DFT results

Compound; Case; Method; Remark; Segregation energy at the preferred site with respect to the substitutional position in bulk Cu (negative = exothermic) [eV]
grain-boundary Ni in fcc Cu (Σ19 symmetric tilt, (331) plane, [1-10] axis); one solute atom per 1.11 nm²; RPBE; the same calculation in r2SCAN missed its lab check; -0.04